Relaxed structures from a DFT study of the reaction N-H* + Co(iPr-amd)2 → N-Co(iPr-amd)* + HiPr-amd (first ligand exchange; iPr-amd = N,N'-diisopropylacetamidinato) on β-Si3N4(0001) with 6.0 NH2 and 6.0 NH per nm²

They can include metastable forms and reference structures, such as a clean host or a free molecule. Learned potentials proposed many of the starting structures, and made any amorphous part.

A slab (C16CoH79N73Si45, net moment 1 μB), relaxed in r2SCAN+rVV10 with the first 60 atoms held:
214
Lattice="13.1581 0 0 -6.5791 11.3953 0 0 0 30" pbc="T T F"
H 10.907 0.976 6
H 6.859 1.361 6
H 1.971 1.461 6
H 4.328 4.775 6
H 0.28 5.159 6
H 8.55 5.26 6
H -2.251 8.573 6
H 6.859 8.958 6
H 1.971 9.058 6
H 4.546 1.866 6.36
H -0.657 2.727 6.36
H 9.269 3.005 6.359
H -2.033 5.664 6.36
H 5.922 6.525 6.36
H 2.689 6.803 6.359
H 4.546 9.463 6.36
H -0.657 10.323 6.36
H -3.89 10.602 6.359
N 8.772 0 7.197
Si 10.487 0.212 7.197
Si 7.731 1.379 7.197
Si 1.52 2.207 7.197
N -0.203 2.392 7.197
N 4.609 2.426 7.197
N 8.752 2.779 7.197
N 2.193 3.798 7.197
Si 3.908 4.011 7.197
Si 1.152 5.177 7.197
Si 8.099 6.006 7.197
N -1.97 6.225 7.197
N 6.376 6.191 7.197
N 2.173 6.577 7.197
N -4.386 7.597 7.197
Si -2.672 7.809 7.197
Si 7.731 8.975 7.197
Si 1.52 9.804 7.197
N -0.203 9.989 7.197
N 4.609 10.023 7.197
N -4.406 10.375 7.197
N 4.386 0 8.649
N 10.985 1.02 8.649
N 1.97 1.372 8.649
N 6.783 1.406 8.649
Si 5.059 1.591 8.649
Si -1.152 2.42 8.649
Si 9.251 3.586 8.649
N -2.193 3.799 8.649
N 4.406 4.818 8.649
N 0.203 5.205 8.649
N 8.549 5.171 8.649
Si -1.52 5.389 8.649
Si 5.427 6.218 8.649
Si 2.672 7.384 8.649
N 4.386 7.597 8.649
N -2.173 8.617 8.649
N 1.97 8.969 8.649
N 6.782 9.003 8.649
Si 5.059 9.188 8.649
Si -1.152 10.017 8.649
Si -3.908 11.183 8.649
N 8.771 0 10.127
Si 10.492 0.199 10.101
Si 7.738 1.39 10.102
Si 1.505 2.208 10.101
N -0.219 2.391 10.095
N 4.617 2.414 10.094
N 8.76 2.792 10.094
N 2.193 3.799 10.131
Si 3.914 3.999 10.1
Si 1.159 5.189 10.101
Si 8.086 6.006 10.102
N -1.962 6.211 10.095
N 6.361 6.19 10.096
N 2.181 6.591 10.095
N -4.386 7.597 10.132
Si -2.665 7.797 10.101
Si 7.738 8.987 10.102
Si 1.505 9.805 10.101
N -0.22 9.989 10.095
N 4.617 10.009 10.095
N -4.398 10.389 10.095
N 10.989 0.999 11.554
N 1.953 1.377 11.554
N 6.794 1.423 11.554
Si 5.076 1.591 11.557
Si -1.164 2.401 11.558
Si 9.247 3.598 11.557
N 4.408 4.806 11.553
N 0.215 5.216 11.555
N 8.534 5.173 11.557
Si -1.504 5.381 11.555
Si 5.417 6.209 11.558
Si 2.666 7.402 11.557
N -2.169 8.601 11.556
N 1.95 8.973 11.554
N 6.796 9.016 11.557
Si 5.075 9.186 11.558
Si -1.164 10.008 11.557
Si -3.911 11.2 11.556
N 4.386 0.004 11.651
N -2.192 3.794 11.652
N 4.386 7.598 11.653
N -0.155 2.409 12.94
N 4.564 2.462 12.936
N 8.751 2.728 12.942
N -2.015 6.248 12.936
N 6.424 6.216 12.943
N 2.169 6.526 12.939
N -0.163 10.015 12.941
N 4.565 10.051 12.942
N -4.403 10.323 12.939
Si 10.469 0.227 13.021
Si 7.72 1.363 13.021
Si 1.539 2.208 13.017
Si 3.892 4.032 13.014
Si 1.142 5.163 13.018
Si 8.121 6.005 13.019
Si -2.68 7.821 13.015
Si 7.727 8.96 13.018
Si 1.533 9.807 13.016
N 8.766 0 13.166
N 2.189 3.799 13.183
N -4.384 7.595 13.183
H 4.154 1.827 13.621
H 9.518 2.665 13.612
H -0.502 3.076 13.627
H -2.433 5.618 13.619
H 2.924 6.481 13.622
H 6.09 6.902 13.619
H 4.137 9.417 13.617
H -3.649 10.282 13.623
H -0.491 10.706 13.617
N 10.895 1.134 14.416
N 6.718 1.287 14.423
N 2.12 1.381 14.421
N 4.318 4.947 14.419
N 0.141 5.099 14.43
N 8.695 5.177 14.431
N -2.239 8.713 14.43
N 6.728 8.889 14.428
N 2.096 8.991 14.426
H 8.421 4.211 14.547
H 5.298 5.158 14.542
H 1.805 0.437 14.588
H 11.868 1.327 14.597
H 6.078 2.057 14.56
H -0.517 5.855 14.562
H 1.796 8.039 14.576
H -1.262 8.939 14.557
H 6.054 9.63 14.554
H 10.359 0.992 15.263
H 7.206 1.062 15.285
H 2.123 1.935 15.265
H 3.914 4.589 15.273
H 0.64 4.883 15.283
H 8.576 5.7 15.288
H -2.66 8.365 15.281
H 7.229 8.697 15.285
H 2.058 9.554 15.269
H 4.812 0.292 15.913
H 6.681 4.023 16.005
H 4.264 9.915 15.997
H -1.075 3.027 16.064
H 0.342 2.173 16.675
H 0.419 8.316 16.714
H -2.24 10.231 16.777
H 5.725 2.85 16.899
H 4.95 8.547 16.879
C -2.109 11.309 16.877
H 11.809 0.659 17.049
C -0.605 2.632 16.967
C 6.239 3.808 16.979
C 4.403 9.485 16.989
H 3.488 0.344 17.089
H 5.5 4.582 17.202
H 2.615 8.354 17.193
H -2.57 4.796 17.255
N 2.157 10.363 17.487
Co 8.548 0.88 17.62
C 11.673 1.57 17.637
N 10.244 1.825 17.582
H -0.372 3.468 17.627
C 0.151 8.862 17.624
C 0.83 10.201 17.619
H 5.012 10.166 17.586
H -0.928 8.963 17.653
C 3.064 9.238 17.668
N 0.262 11.39 17.684
N 8.311 2.768 17.763
C 9.631 2.969 17.838
C 5.449 0.285 17.992
H 7.799 4.764 18.033
H 5.414 1.372 18.077
C 7.317 3.779 18.057
C 10.282 4.28 18.17
H 0.47 8.257 18.474
H 9.605 4.93 18.72
H -1.989 4.125 18.778
H 0.028 0.955 19.069
C 12.138 1.267 19.061
C 3.274 8.931 19.152
H 3.953 8.084 19.281
H -1.619 10.046 19.364
C -1.559 11.136 19.356
H 11.534 0.47 19.497
H 6.301 2.582 19.548
C 6.736 3.579 19.456
H 4.034 0.129 19.623
H 3.71 9.802 19.646
H -1.116 2.149 19.699
H 5.961 4.318 19.672
H 2.335 8.699 19.656
H 5.731 0.046 20.126
H 7.52 3.666 20.211

A slab (C16CoH79N73Si45, net moment 1 μB), relaxed in r2SCAN+rVV10 with the first 60 atoms held:
214
Lattice="13.1581 0 0 -6.5791 11.3953 0 0 0 30" pbc="T T F"
H 10.907 0.976 6
H 6.859 1.361 6
H 1.971 1.461 6
H 4.328 4.775 6
H 0.28 5.159 6
H 8.55 5.26 6
H -2.251 8.573 6
H 6.859 8.958 6
H 1.971 9.058 6
H 4.546 1.866 6.36
H -0.657 2.727 6.36
H 9.269 3.005 6.359
H -2.033 5.664 6.36
H 5.922 6.525 6.36
H 2.689 6.803 6.359
H 4.546 9.463 6.36
H -0.657 10.323 6.36
H -3.89 10.602 6.359
N 8.772 0 7.197
Si 10.487 0.212 7.197
Si 7.731 1.379 7.197
Si 1.52 2.207 7.197
N -0.203 2.392 7.197
N 4.609 2.426 7.197
N 8.752 2.779 7.197
N 2.193 3.798 7.197
Si 3.908 4.011 7.197
Si 1.152 5.177 7.197
Si 8.099 6.006 7.197
N -1.97 6.225 7.197
N 6.376 6.191 7.197
N 2.173 6.577 7.197
N -4.386 7.597 7.197
Si -2.672 7.809 7.197
Si 7.731 8.975 7.197
Si 1.52 9.804 7.197
N -0.203 9.989 7.197
N 4.609 10.023 7.197
N -4.406 10.375 7.197
N 4.386 0 8.649
N 10.985 1.02 8.649
N 1.97 1.372 8.649
N 6.783 1.406 8.649
Si 5.059 1.591 8.649
Si -1.152 2.42 8.649
Si 9.251 3.586 8.649
N -2.193 3.799 8.649
N 4.406 4.818 8.649
N 0.203 5.205 8.649
N 8.549 5.171 8.649
Si -1.52 5.389 8.649
Si 5.427 6.218 8.649
Si 2.672 7.384 8.649
N 4.386 7.597 8.649
N -2.173 8.617 8.649
N 1.97 8.969 8.649
N 6.782 9.003 8.649
Si 5.059 9.188 8.649
Si -1.152 10.017 8.649
Si -3.908 11.183 8.649
N 8.771 0 10.126
Si 10.493 0.199 10.101
Si 7.738 1.39 10.102
Si 1.505 2.208 10.101
N -0.219 2.392 10.095
N 4.617 2.414 10.094
N 8.76 2.792 10.095
N 2.193 3.799 10.131
Si 3.914 3.999 10.101
Si 1.159 5.189 10.102
Si 8.086 6.006 10.102
N -1.962 6.211 10.095
N 6.361 6.191 10.096
N 2.181 6.59 10.095
N -4.386 7.597 10.132
Si -2.665 7.798 10.102
Si 7.738 8.987 10.102
Si 1.506 9.806 10.1
N -0.22 9.989 10.094
N 4.618 10.009 10.095
N -4.398 10.389 10.095
N 10.99 0.999 11.553
N 1.953 1.377 11.554
N 6.795 1.424 11.555
Si 5.077 1.591 11.557
Si -1.164 2.403 11.557
Si 9.246 3.599 11.557
N 4.409 4.805 11.554
N 0.215 5.216 11.556
N 8.534 5.174 11.557
Si -1.505 5.382 11.555
Si 5.417 6.209 11.558
Si 2.666 7.402 11.557
N -2.168 8.601 11.556
N 1.952 8.974 11.552
N 6.796 9.015 11.558
Si 5.075 9.186 11.559
Si -1.163 10.008 11.556
Si -3.91 11.2 11.556
N 4.387 0.004 11.651
N 10.965 3.795 11.651
N 4.386 7.598 11.654
N -0.155 2.413 12.938
N 4.56 2.46 12.938
N 8.75 2.729 12.943
N -2.014 6.249 12.938
N 6.424 6.216 12.942
N 2.166 6.528 12.94
N -0.161 10.015 12.939
N 4.567 10.051 12.943
N -4.402 10.321 12.938
Si 10.473 0.227 13.021
Si 7.723 1.362 13.021
Si 1.538 2.209 13.016
Si 3.891 4.032 13.014
Si 1.141 5.163 13.019
Si 8.12 6.005 13.02
Si -2.68 7.822 13.016
Si 7.727 8.959 13.018
Si 1.536 9.808 13.014
N 8.771 0.001 13.165
N 2.188 3.8 13.183
N -4.383 7.596 13.185
H 4.136 1.824 13.614
H 9.516 2.671 13.614
H -0.502 3.081 13.624
H -2.435 5.618 13.619
H 2.918 6.49 13.628
H 6.09 6.902 13.619
H 4.142 9.419 13.621
H -3.649 10.284 13.625
H -0.482 10.714 13.611
N 10.904 1.134 14.414
N 6.716 1.269 14.413
N 2.117 1.38 14.419
N 4.318 4.947 14.42
N 0.141 5.1 14.435
N 8.693 5.179 14.432
N -2.228 8.713 14.433
N 6.73 8.89 14.429
N 2.096 8.995 14.428
H 6.03 1.999 14.538
H 5.299 5.157 14.54
H -1.243 8.922 14.533
H 1.799 0.435 14.578
H 11.877 1.331 14.589
H 8.408 4.217 14.559
H -0.511 5.863 14.559
H 1.77 8.053 14.59
H 6.054 9.631 14.553
H 7.176 1.04 15.288
H 10.368 1.017 15.264
H 2.1 1.931 15.265
H 3.922 4.579 15.274
H 0.654 4.908 15.285
H 8.577 5.711 15.285
H -2.62 8.336 15.286
H 7.234 8.704 15.285
H 2.049 9.572 15.261
H 6.568 3.782 15.925
H -1.908 11.114 16.03
H -0.784 2.846 16.104
H 4.339 10.091 16.061
H 4.735 1.42 16.456
C 4.516 0.426 16.847
H 4.929 8.601 16.802
H 0.488 1.919 16.905
C 6.294 3.88 16.976
H -2.229 4.648 16.985
H -0.79 9.001 17.041
C 4.43 9.55 17.005
H 3.459 0.397 17.127
H 11.814 0.557 17.105
C -0.449 2.458 17.067
H 5.646 4.752 17.087
H 2.635 8.448 17.066
H 0.753 8.158 17.18
H 5.732 2.992 17.257
N 10.292 1.825 17.512
H 8.059 4.921 17.456
N 2.161 10.434 17.476
Co 8.555 0.96 17.623
C 0.132 8.935 17.619
C 3.063 9.294 17.619
C 0.837 10.264 17.623
N 6.809 0.034 17.738
C 11.695 1.48 17.672
N 8.417 2.889 17.678
C 9.745 3.014 17.706
H -0.228 3.302 17.72
H 5.06 10.123 17.686
C 7.536 4.033 17.835
C 10.48 4.308 17.922
C 5.386 0.092 18.057
H 9.816 5.086 18.289
H -1.496 10.492 18.402
H -1.879 4.176 18.648
H -0.132 8.621 18.633
H 5.331 2.069 18.95
C 12.024 1.173 19.132
C 3.203 8.875 19.082
H -0.117 0.783 19.231
C 5.128 1.036 19.224
H 3.884 8.026 19.179
C 7.203 4.284 19.306
H 6.521 5.131 19.417
H 11.327 0.434 19.531
H 4.084 0.971 19.536
H 2.24 8.593 19.513
H 11.944 2.074 19.745
H 6.738 3.402 19.746
H 3.603 9.706 19.667
H 8.11 4.494 19.877
H 5.763 0.781 20.075

A slab (C16CoH79N73Si45, net moment 1 μB), relaxed in r2SCAN+rVV10 with the first 60 atoms held:
214
Lattice="13.1581 0 0 -6.5791 11.3953 0 0 0 30" pbc="T T F"
H 10.907 0.976 6
H 6.859 1.361 6
H 1.971 1.461 6
H 4.328 4.775 6
H 0.28 5.159 6
H 8.55 5.26 6
H -2.251 8.573 6
H 6.859 8.958 6
H 1.971 9.058 6
H 4.546 1.866 6.36
H -0.657 2.727 6.36
H 9.269 3.005 6.359
H -2.033 5.664 6.36
H 5.922 6.525 6.36
H 2.689 6.803 6.359
H 4.546 9.463 6.36
H -0.657 10.323 6.36
H -3.89 10.602 6.359
N 8.772 0 7.197
Si 10.487 0.212 7.197
Si 7.731 1.379 7.197
Si 1.52 2.207 7.197
N -0.203 2.392 7.197
N 4.609 2.426 7.197
N 8.752 2.779 7.197
N 2.193 3.798 7.197
Si 3.908 4.011 7.197
Si 1.152 5.177 7.197
Si 8.099 6.006 7.197
N -1.97 6.225 7.197
N 6.376 6.191 7.197
N 2.173 6.577 7.197
N -4.386 7.597 7.197
Si -2.672 7.809 7.197
Si 7.731 8.975 7.197
Si 1.52 9.804 7.197
N -0.203 9.989 7.197
N 4.609 10.023 7.197
N -4.406 10.375 7.197
N 4.386 0 8.649
N 10.985 1.02 8.649
N 1.97 1.372 8.649
N 6.783 1.406 8.649
Si 5.059 1.591 8.649
Si -1.152 2.42 8.649
Si 9.251 3.586 8.649
N -2.193 3.799 8.649
N 4.406 4.818 8.649
N 0.203 5.205 8.649
N 8.549 5.171 8.649
Si -1.52 5.389 8.649
Si 5.427 6.218 8.649
Si 2.672 7.384 8.649
N 4.386 7.597 8.649
N -2.173 8.617 8.649
N 1.97 8.969 8.649
N 6.782 9.003 8.649
Si 5.059 9.188 8.649
Si -1.152 10.017 8.649
Si -3.908 11.183 8.649
N 8.771 0 10.126
Si 10.492 0.199 10.101
Si 7.738 1.391 10.102
Si 1.505 2.21 10.099
N -0.219 2.391 10.095
N 4.616 2.414 10.094
N 8.76 2.793 10.095
N 2.194 3.799 10.13
Si 3.914 3.999 10.101
Si 1.16 5.189 10.101
Si 8.087 6.006 10.103
N -1.962 6.211 10.093
N 6.361 6.191 10.095
N 2.182 6.59 10.095
N -4.385 7.597 10.132
Si -2.663 7.798 10.105
Si 7.739 8.985 10.101
Si 1.504 9.805 10.101
N -0.222 9.989 10.096
N 4.618 10.008 10.095
N -4.398 10.388 10.094
N 10.991 0.998 11.553
N 1.954 1.379 11.552
N 6.794 1.424 11.554
Si 5.076 1.591 11.557
Si -1.166 2.402 11.556
Si 9.246 3.601 11.558
N 10.965 3.794 11.649
N 4.41 4.805 11.554
N 0.216 5.213 11.554
N 8.534 5.176 11.558
Si -1.504 5.38 11.552
Si 5.419 6.208 11.558
Si 2.667 7.402 11.557
N -2.167 8.597 11.564
N 1.951 8.973 11.553
N 6.797 9.015 11.557
Si 5.076 9.186 11.559
Si -1.165 10.004 11.56
Si -3.911 11.203 11.55
N 4.385 0.003 11.654
N 4.388 7.598 11.654
N -0.157 2.413 12.937
N 4.557 2.46 12.938
N 8.748 2.732 12.943
N -2.008 6.249 12.929
N 6.427 6.215 12.941
N 2.166 6.528 12.937
N -0.161 10.023 12.944
N 4.569 10.052 12.943
N -4.41 10.325 12.933
Si 10.473 0.227 13.021
Si 7.725 1.363 13.018
Si 1.536 2.211 13.013
Si 3.89 4.034 13.014
Si 1.139 5.166 13.019
Si 8.124 6.003 13.025
Si -2.675 7.814 13.033
Si 7.727 8.955 13.018
Si 1.537 9.807 13.015
N 8.771 0.001 13.164
N 2.187 3.801 13.184
N -4.382 7.597 13.189
H 4.134 1.824 13.614
H 9.509 2.681 13.619
H -0.504 3.083 13.622
H -2.388 5.62 13.635
H 2.913 6.495 13.63
H 6.088 6.894 13.621
H 4.143 9.419 13.621
H -3.67 10.34 13.627
H -0.459 10.757 13.591
N 10.904 1.133 14.414
N 6.711 1.265 14.407
N 2.108 1.377 14.421
N 4.32 4.947 14.419
N 0.142 5.106 14.437
N 8.694 5.18 14.435
N 6.734 8.893 14.429
N 2.1 8.992 14.426
H 6.028 1.998 14.529
H 5.301 5.152 14.541
N -2.185 8.592 14.484
H -1.301 9.075 14.531
H 1.74 0.452 14.591
H 11.876 1.334 14.589
H 8.397 4.228 14.595
H -0.489 5.883 14.585
H 1.757 8.056 14.589
H 6.056 9.628 14.568
H -2.851 8.87 15.183
H 7.171 1.037 15.283
H 10.368 1.015 15.265
H 2.09 1.939 15.26
H 3.917 4.587 15.273
H 0.655 4.885 15.28
H 8.669 5.732 15.281
H 7.207 8.646 15.286
H 2.052 9.568 15.26
H 6.532 3.739 15.939
H -1.841 11.02 15.951
H -0.881 2.868 16.109
H 4.357 10.051 16.057
H 4.691 1.307 16.435
C 4.515 0.29 16.787
H 0.432 1.946 16.847
H 4.973 8.576 16.806
H 3.453 0.197 17.033
C 6.241 3.781 16.989
H -0.72 8.842 16.969
C 4.456 9.517 17.003
H 11.802 0.541 17.092
C -0.508 2.465 17.052
H -2.318 4.626 17.056
H 5.562 4.626 17.128
H 2.682 8.382 17.058
H 5.706 2.863 17.223
H 0.828 8.046 17.223
N 10.258 1.772 17.53
H 7.982 4.838 17.521
N 2.169 10.359 17.458
Co 8.531 0.88 17.617
C 0.168 8.823 17.601
C 3.091 9.237 17.611
C 0.847 10.165 17.601
C 11.67 1.457 17.668
N 8.365 2.805 17.7
C 9.691 2.95 17.739
H -0.28 3.299 17.716
H 5.073 10.104 17.684
N 0.22 11.321 17.711
C 7.467 3.934 17.871
C 10.404 4.249 17.985
C -1.209 11.351 18.008
H -1.499 10.346 18.335
H 9.732 5.005 18.381
H -0.144 8.537 18.608
H -1.946 4.11 18.701
H 5.253 1.924 18.911
C 12.032 1.148 19.12
C 3.229 8.827 19.077
H -0.099 0.783 19.199
C 5.071 0.885 19.177
H 3.925 7.99 19.183
C 7.108 4.143 19.342
H 11.36 0.39 19.526
H 4.024 0.793 19.474
H 6.417 4.982 19.463
H 2.269 8.53 19.502
H 11.941 2.043 19.741
H 3.61 9.668 19.661
H 6.642 3.247 19.752
H 8.003 4.347 19.933
H 5.699 0.639 20.036

A slab (C16CoH79N73Si45, net moment 3 μB), relaxed in r2SCAN+rVV10 with the first 60 atoms held:
214
Lattice="13.1581 0 0 -6.5791 11.3953 0 0 0 30" pbc="T T F"
H 10.907 0.976 6
H 6.859 1.361 6
H 1.971 1.461 6
H 4.328 4.775 6
H 0.28 5.159 6
H 8.55 5.26 6
H -2.251 8.573 6
H 6.859 8.958 6
H 1.971 9.058 6
H 4.546 1.866 6.36
H -0.657 2.727 6.36
H 9.268 3.005 6.359
H -2.033 5.664 6.36
H 5.922 6.525 6.36
H 2.69 6.803 6.359
H 4.546 9.463 6.36
H -0.657 10.323 6.36
H -3.89 10.602 6.359
N 8.772 0 7.197
Si 10.487 0.212 7.197
Si 7.731 1.378 7.197
Si 1.52 2.207 7.197
N -0.203 2.392 7.197
N 4.609 2.426 7.197
N 8.752 2.779 7.197
N 2.193 3.798 7.197
Si 3.908 4.011 7.197
Si 1.152 5.177 7.197
Si 8.099 6.006 7.197
N -1.97 6.225 7.197
N 6.376 6.19 7.197
N 2.173 6.577 7.197
N -4.386 7.597 7.197
Si -2.672 7.809 7.197
Si 7.731 8.975 7.197
Si 1.52 9.804 7.197
N -0.203 9.989 7.197
N 4.609 10.023 7.197
N -4.406 10.375 7.197
N 4.386 0 8.649
N 10.985 1.02 8.649
N 1.97 1.372 8.649
N 6.782 1.406 8.649
Si 5.059 1.591 8.649
Si -1.152 2.42 8.649
Si 9.251 3.586 8.649
N -2.193 3.798 8.649
N 4.406 4.818 8.649
N 0.203 5.205 8.649
N 8.549 5.171 8.649
Si -1.52 5.39 8.649
Si 5.427 6.218 8.649
Si 2.672 7.384 8.649
N 4.386 7.597 8.649
N -2.173 8.617 8.649
N 1.97 8.969 8.649
N 6.782 9.003 8.649
Si 5.059 9.188 8.649
Si -1.152 10.017 8.649
Si -3.908 11.183 8.649
N 8.772 0.001 10.131
Si 10.494 0.201 10.102
Si 7.738 1.391 10.102
Si 1.505 2.208 10.101
N -0.22 2.392 10.096
N 4.617 2.412 10.095
N 8.759 2.793 10.096
N 2.192 3.798 10.127
Si 3.913 3.998 10.099
Si 1.158 5.189 10.102
Si 8.085 6.007 10.102
N -1.963 6.211 10.097
N 6.361 6.192 10.094
N 2.18 6.591 10.094
N -4.386 7.597 10.132
Si -2.665 7.797 10.103
Si 7.738 8.987 10.103
Si 1.506 9.805 10.102
N -0.22 9.988 10.096
N 4.618 10.01 10.095
N -4.398 10.388 10.095
N 4.412 4.801 11.549
N 10.991 1.002 11.558
N 1.952 1.375 11.554
N 6.796 1.419 11.557
Si 5.076 1.587 11.557
Si -1.163 2.408 11.558
Si 9.246 3.602 11.557
N 0.215 5.221 11.556
N 8.53 5.175 11.558
Si -1.504 5.386 11.559
Si 5.413 6.208 11.553
Si 2.667 7.403 11.554
N 4.385 7.598 11.645
N -2.168 8.597 11.56
N 1.952 8.975 11.557
N 6.796 9.017 11.558
Si 5.076 9.184 11.556
Si -1.163 10.004 11.558
Si -3.911 11.198 11.556
N 4.386 0 11.651
N -2.193 3.799 11.651
N -0.157 2.422 12.94
N 4.567 2.455 12.939
N 8.756 2.724 12.94
N -2.016 6.248 12.945
N 6.415 6.22 12.937
N 2.175 6.529 12.936
N -0.157 10.017 12.94
N 4.564 10.047 12.939
N -4.401 10.32 12.939
Si 10.479 0.224 13.021
Si 7.726 1.361 13.019
Si 1.539 2.213 13.015
Si 3.896 4.027 13.009
Si 1.15 5.164 13.016
Si 8.109 6.01 13.018
Si -2.682 7.822 13.024
Si 7.723 8.961 13.022
Si 1.538 9.805 13.022
N 2.194 3.8 13.162
N 8.771 7.596 13.188
N 2.194 11.394 13.186
H 4.135 1.828 13.618
H 9.518 2.672 13.617
H -0.49 3.108 13.618
H -2.422 5.616 13.633
H 2.934 6.481 13.615
H 6.07 6.889 13.624
H 4.153 9.414 13.624
H -3.644 10.273 13.621
H -0.5 10.689 13.625
N 10.917 1.127 14.424
N 6.723 1.303 14.429
N 2.102 1.388 14.425
N 4.305 4.93 14.419
N 0.171 5.088 14.435
N 8.647 5.169 14.433
N -2.24 8.725 14.433
N 6.726 8.896 14.435
N 2.096 8.971 14.429
H 1.793 0.43 14.525
H 6.06 2.058 14.539
H 8.322 4.216 14.533
H 11.89 1.361 14.558
H 5.275 5.129 14.613
H -0.501 5.827 14.582
H 1.777 8.022 14.562
H -1.256 8.918 14.56
H 6.068 9.652 14.569
H 3.79 4.649 15.242
H 10.481 0.83 15.285
H 7.225 1.122 15.287
H 1.94 1.908 15.282
H 0.68 4.871 15.284
H 8.512 5.693 15.287
H -2.654 8.376 15.288
H 7.239 8.706 15.285
H 2.038 9.504 15.286
H -1.214 3.549 16.13
H 10.196 3.749 16.11
H 4.368 1.647 16.284
H 2.745 6.542 16.345
H 0.33 0.504 16.413
H -2.706 6.195 16.594
H -0.944 6.116 16.749
H 5.152 3.151 16.797
C 11.05 3.543 16.758
H 2.758 0.311 16.926
C 4.468 2.363 17.104
H 4.629 5.104 17.057
H 10.943 2.545 17.188
C -1.886 5.999 17.29
C 0.669 0.174 17.397
C 3.113 6.577 17.372
H -5.944 10.478 17.429
C 3.118 2.904 17.466
H 3.808 7.414 17.455
N 2.813 4.195 17.617
C 2.072 0.688 17.699
N 2.045 2.139 17.669
C 3.788 5.263 17.745
C -1.979 4.583 17.863
H 4.909 1.831 17.95
H 2.264 6.755 18.037
H -0.03 0.564 18.143
H -1.907 6.748 18.085
Co 1.09 3.672 18.521
H 10.281 4.528 18.494
N -0.802 4.285 18.65
C 2.538 0.173 19.061
H -4.009 10.476 19.077
C 4.352 5.316 19.164
H 3.531 0.548 19.316
H 5.071 6.132 19.273
H 4.851 4.379 19.422
H 1.843 0.51 19.834
H 3.538 5.473 19.876
C -0.735 4.361 19.972
N 0.472 4.009 20.409
H -2.254 5.753 20.554
H 10.437 4.068 20.713
C -1.891 4.765 20.842
H 2.895 3.45 21.314
H 2.04 5.865 21.623
H 1.825 2.104 21.716
C 0.883 4.051 21.796
H -1.62 4.787 21.894
C 2.084 3.132 21.974
H 0.367 6.143 22.108
C 1.222 5.477 22.234
H 0.075 3.674 22.442
H 2.446 3.154 23.003
H 1.53 5.506 23.282
